First-principles data

| Formula | Symmetry | Case | Method | Remark | Result |
|---|---|---|---|---|---|
| TaMo7 | R-3m | W substituting for Mo (site 2 of 4), 1 in 28 | HSE06 | - | mean density of states in a window of roughly ±0.4 eV centred on E_F 0.384 states/eV per atom |
| Fe₁₂B₅Si | #71 | neutral boron-on-iron antisite defect (14-fold site), 36-atom cell | r2SCAN+rVV10 | doubtful: the cells may differ in a second way, such as a distortion that only some of them made, so their differences needn't come from the stated change | mean density of states in a window of roughly ±0.4 eV centred on E_F 0.520 states/eV per atom; spin polarisation in the vicinity of the Fermi level -32.21 %; net spin magnetization integrated over the cell 52.48 μB; highest spin magnetic moment among all atomic sites 2.706 μB |
| Mg4IrCu | P4/mmm | neutral C interstitial, 24-atom cell | optB88-vdW | - | mean density of states in a window of roughly ±0.4 eV centred on E_F 0.298 states/eV per atom |
| CsAgCl3 | I4/mmm | neutral Ag vacancy (4-fold site), 40-atom cell | r2SCAN | - | mean density of states in a window of roughly ±0.4 eV centred on E_F 0.272 states/eV per atom |
| Nb₂Hf₄C₃N₃ | #10 | - | OFR2 | - | mean density of states in a window of roughly ±0.4 eV centred on E_F 0.280 states/eV per atom |
| YZn2Ga2 | I4/mmm | La substituting for Y, 20% La | HSEsol | doubtful: differences from other cells or methods may come from unequal k-meshes, smearings or other settings | mean density of states in a window of roughly ±0.4 eV centred on E_F 0.217 states/eV per atom |
| SnYb₂Ge₂ | #127 | aluminum substituting for germanium, 1 in 12 | r2SCAN | doubtful: the average over energy may be far from the value at the Fermi level itself, and can even change the other way | mean density of states in a window of roughly ±0.4 eV centred on E_F 4.202 states/eV per atom |
| Tl₃Sr₅ | #69 | neutral thallium vacancy (site 1 of 3), 32-atom cell | AM05 | - | mean density of states in a window of roughly ±0.4 eV centred on E_F 1.059 states/eV per atom |
| Sc₂Y₂Ge₂N | #139 | neutral carbon interstitial, 35-atom cell | mBEEF | - | mean density of states in a window of roughly ±0.4 eV centred on E_F 0.468 states/eV per atom |
| PdNiIn4 | Fmmm | Mg substituting for In, 1 in 16 | MS-B86bl | - | mean density of states in a window of roughly ±0.4 eV centred on E_F 0.436 states/eV per atom |
| B11 AgTi | - | gold substituting for titanium, 1 in 16 | vdW-DF-cx | - | mean density of states in a window of roughly ±0.4 eV centred on E_F 0.696 states/eV per atom |
| Ga₂Pt₁₁CuMg₂ | #107 | middle pair | HSE06 | - | mean density of states in a window of roughly ±0.4 eV centred on E_F 0.502 states/eV per atom |
| Ga₄Zn₄YLa | #65 | - | SOGGA11 | - | mean density of states in a window of roughly ±0.4 eV centred on E_F 0.344 states/eV per atom |
| Ta₃HfC₄ | #65 | neutral oxygen interstitial, 32-atom cell | r2SCAN-L | - | mean density of states in a window of roughly ±0.4 eV centred on E_F 0.273 states/eV per atom |
| tungsten diphosphide (WP₂) | #12 | silicon substituting for phosphorus (8-fold site), 1 in 24 | SOGGA | - | mean density of states in a window of roughly ±0.4 eV centred on E_F 0.329 states/eV per atom |
| AgLa₂Si₃ | #69 | neutral silver-on-silicon antisite defect (site 2 of 2), 24-atom cell | r2SCAN | - | mean density of states in a window of roughly ±0.4 eV centred on E_F 0.459 states/eV per atom |
| Si5C | P2/m | neutral Si vacancy (site 5 of 5), 48-atom cell | SG4 | - | mean density of states in a window of roughly ±0.4 eV centred on E_F 0.155 states/eV per atom |
| Mo₂TaS₃Se₃ | #8 | neutral selenium interstitial, 27-atom cell | vdW-DF3-opt2 | - | mean density of states in a window of roughly ±0.4 eV centred on E_F 0.238 states/eV per atom |
| Ga₃Pd₄La₂Si | #21 | - | optB88-vdW | - | mean density of states in a window of roughly ±0.4 eV centred on E_F 0.599 states/eV per atom |
| Sc₅As₄Se | #12 | bismuth substituting for arsenic (site 2 of 2), 1 in 12 | optPBE-vdW | - | mean density of states in a window of roughly ±0.4 eV centred on E_F 0.260 states/eV per atom |
| Ge₂SbS₃ | #2 | - | HISS | - | mean density of states in a window of roughly ±0.4 eV centred on E_F 0.157 states/eV per atom |
| Ta5TiC5Si | Cm | neutral H interstitial, 36-atom cell | r2SCAN | - | mean density of states in a window of roughly ±0.4 eV centred on E_F 0.312 states/eV per atom |
| TiNbCo5Al | P4/mmm | neutral Ti vacancy, 32-atom cell | r2SCAN | - | mean density of states in a window of roughly ±0.4 eV centred on E_F 0.517 states/eV per atom; spin polarisation in the vicinity of the Fermi level -42.83 %; net spin magnetization integrated over the cell 7.269 μB; highest spin magnetic moment among all atomic sites 1.397 μB |
| ZnRhHf₄ | #123 | - | r2SCAN+D3(BJ) | - | mean density of states in a window of roughly ±0.4 eV centred on E_F 0.593 states/eV per atom |